Simulation summary

[r2SCAN+D3(BJ)] ZnPSeS2 in C2/m, No. 12, 2D form, 2 layers thick: IP = 6.09 eV
[r²SCAN] half-Heusler ZrNiGe(110), 8.2 Å thick: IP = 3.86 eV
[N12-SX] GaAl4P4As(100) in Imm2, No. 44, 5.8 Å thick: IP = 5.82 eV
[rVV10] PbSnS2 in P21/c, No. 14, 2D form, layer count 1: IP = 4.61 eV
[r²SCAN] Cd3Zn2S5, film, in (100) orientation,, thickness ≈ 8 Å, indexed as {110} in the underlying cubic cell, O substituted for the outermost S: IP = 5.61 eV
[HSE06] Ga3AlAs2Sb2(010) in Cm, No. 8, 4.2 Å thick: IP = 5.55 eV
[HSE06+D3] Sn3ZnO4 in Amm2, No. 38, 2D form, 3 layers thick (remark: doubtful): IP = 4.14 eV
[LDA] Ga4AlP3Sb2(010) in Cm, No. 8, 6.1 Å thick: IP = 5.26 eV
[GGA-PBEsol] anti-K2NiF4-type K4OBr2(100), 12.8 Å thick: IP = 2.60 eV
[HISS] aluminium phosphide(001) in P42/mnm, No. 136, 3.9 Å thick: IP = 6.75 eV
[HSE06] Ga4AlSb5(100) in I-4m2, No. 119, 4.3 Å thick: IP = 5.28 eV
[GGA-PBEsol] CaLa2ThN4 in I4/mmm, (100) surface, 5.1 Å film: IP = 2.61 eV